formula	space group	system	method	theoretical electronic band gap [eV]
cesium tetrachloroplatinate	P4/mmm, no. 123	-	revPBE	2.00
TiWAgCu2	I4mm	-	LDA	0.00
Ba2HfPbO6 (barium hafnium lead oxide)	P4/mmm, no. 123	pressure: 8 GPa	WC	0.81
Co4IrSi10	C2/m	-	PBE	0.00